Simulation summary

compound  symmetry  case  method  result  measured
Cr2P  Pnma  -  AM05  electronic DOS in a window of about ±0.4 eV centered on the Fermi energy 1.042 states/eV per atom; spin polarization around the Fermi energy 1.33 %; maximum site-projected spin moment 1.067 μB  -
monoclinic MoTiY₂CSi₂  Cm, monoclinic  -  PET-OMat-S (machine-learned potential)  V/N 18 Å³/atom  -
La2Pd3PtAgGa3  Cm  -3% biaxial strain in the (001) plane  DFT-PBEsol  length of lattice vector a 7.930 Å; lattice parameter b 7.989 Å; lattice parameter c 12.53 Å; theoretical density 9.787 g cm⁻³; ⟨d_NN⟩ 2.653 Å; shortest Pt nearest-neighbour distance 2.494 Å  -
pyrite-type ruthenium disulfide  -  -  DFT-HSE06  theoretical energy gap 1.8 eV  band gap 1.4 eV